Computed values

Crystal & Symmetry & Functional & Result \\
\hline
InVBF6 & P1 & r²SCAN+U+rVV10 & minimum B–F interatomic distance 1.39 Å; minimum V–F interatomic distance 1.97 Å; minimum In–F interatomic distance 2.24 Å \\
CsRb2PuI8 & P2/m & r²SCAN+rVV10 & minimum Pu–I interatomic distance 3.00 Å; distance between nearest iodine atoms 3.21 Å; minimum Rb–I interatomic distance 3.61 Å; minimum Cs–I interatomic distance 3.97 Å \\
Ga3Nb2Zr4C3 & C2/c & r2SCAN & minimum Nb–C interatomic distance 2.17 Å; minimum Zr–C interatomic distance 2.30 Å; distance between nearest gallium atoms 2.82 Å \\
MnCd2Cs3F9 & P-3m1 & r²SCAN+U & minimum Mn–F interatomic distance 2.14 Å; minimum Cd–F interatomic distance 2.24 Å; minimum Cs–F interatomic distance 3.12 Å \\
SnK2SbH & P2_1/m & r²SCAN+rVV10 & minimum Sn–H interatomic distance 1.84 Å; minimum K–H interatomic distance 2.68 Å; minimum Sn–Sb interatomic distance 2.89 Å \\
IrLa3Sr & Imma & r2SCAN & minimum La–Ir interatomic distance 2.88 Å; minimum Sr–La interatomic distance 3.89 Å \\
PtNi3Ca2As4 & P-4m2 & r2SCAN & minimum Ni–As interatomic distance 2.32 Å; minimum Pt–As interatomic distance 2.50 Å; minimum Ca–As interatomic distance 3.14 Å \\
CuRhZrHf & Amm2 & r2SCAN & minimum Zr–Rh interatomic distance 2.72 Å; minimum Hf–Rh interatomic distance 2.74 Å; minimum Rh–Cu interatomic distance 2.74 Å \\
Ba2Pd6AuBi & R-3 & r2SCAN & minimum Pd–Au interatomic distance 2.67 Å; minimum Pd–Bi interatomic distance 2.71 Å; minimum Ba–Au interatomic distance 3.18 Å \\
C4H11NO4 & P21 & r²SCAN+rVV10 & minimum H–O interatomic distance 0.98 Å; minimum H–N interatomic distance 1.03 Å; minimum C–H interatomic distance 1.08 Å; minimum C–O interatomic distance 1.26 Å \\
Ga2Si2O7 & C2/m & r2SCAN & minimum Si–O interatomic distance 1.59 Å; minimum Ga–O interatomic distance 1.92 Å \\
TlH2I & Pmmn & r²SCAN+rVV10 & distance between nearest hydrogen atoms 0.75 Å; minimum Tl–H interatomic distance 3.20 Å; minimum Tl–I interatomic distance 3.27 Å \\